First-principles data

Compound	Space group	Theory	Result
HfMnAl5	P4/mmm	r2SCAN	average Bader charge of Hf 0.98 e; average Bader charge of Mn -2.63 e; average Bader charge of Al 0.33 e
BaSc₂(SeO₃)₄	P1̄	r2SCAN	average Bader charge of Ba 1.72 e; average Bader charge of Sc 2.17 e; average Bader charge of Se 2.09 e; average Bader charge of O -1.20 e
Mg₃Rh₂Si	Fd3̄m	r2SCAN	average Bader charge of Mg 1.50 e; average Bader charge of Rh -2.30 e; average Bader charge of Si 0.12 e
Y2Ir2In	C2/c	r2SCAN	average Bader charge of Y 1.70 e; average Bader charge of Ir -1.68 e; average Bader charge of In -0.05 e
C₁₅H₁₈BrNO₄S	P2₁	r2SCAN+rVV10	average Bader charge of C 0.31 e; average Bader charge of H 0.09 e; average Bader charge of O -1.22 e; average Bader charge of N -1.23 e; average Bader charge of S 0.03 e; average Bader charge of Br -0.08 e
NiPt₂Sn₄	C2/m	r2SCAN	average Bader charge of Ni -0.29 e; average Bader charge of Pt -1.09 e; average Bader charge of Sn 0.62 e
V₂O₅	P2₁/c	r2SCAN+rVV10	average Bader charge of V 2.29 e; average Bader charge of O -0.92 e
LaCrSi	Pnma	r2SCAN	average Bader charge of La 1.31 e; average Bader charge of Cr 0.30 e; average Bader charge of Si -1.61 e
TlAg₂MnBr₆	R3	r2SCAN+U+rVV10	average Bader charge of Tl 0.71 e; average Bader charge of Ag 0.60 e; average Bader charge of Mn 1.36 e; average Bader charge of Br -0.55 e
ordered Ba₀.₅Sr₀.₅AgSeF	P4mm	r2SCAN	average Bader charge of Ag 0.24 e; average Bader charge of Ba 1.58 e; average Bader charge of Sr 1.65 e; average Bader charge of Se -0.99 e; average Bader charge of F -0.86 e
Ba₂BiSb₂	Immm	r2SCAN+rVV10	average Bader charge of Ba 1.26 e; average Bader charge of Bi -0.44 e; average Bader charge of Sb -1.04 e
Yb2TeO6	P321	r2SCAN	average Bader charge of Yb 2.23 e; average Bader charge of Te 3.46 e; average Bader charge of O -1.32 e